DFT results

Within PBEsol, ordered Hf₀.₅Ti₀.₅Si₂ (010) (space group Amm2) (7.2 Å thin film) is found to have a surface energy σ of 2.15 J/m2. Within PBEsol, MgZn₂O₃ (010) (space group Imm2) (19.4 Å thin film) is found to have a surface energy σ of 1.07 J/m2.